DFT results

At the r2SCAN meta-GGA level, SrPb2SnTe4 (P4/mmm, no. 123) shows a V/N of 35.1 Å³/atom.
At the HSE06 hybrid DFT level, ZrIn2Ga (I4/mmm, no. 139) shows a V/N of 20.6 Å³/atom.